First-principles data

Task: estimate the HSE06 under pressure (with r2SCAN+rVV10's cells and pressures) result for Cs2O (Pnma).
Answer: derivative of the HSE06 energy gap with respect to ln V -5.52 eV and volume deformation potential aV of the smallest direct HSE06 gap -5.39 eV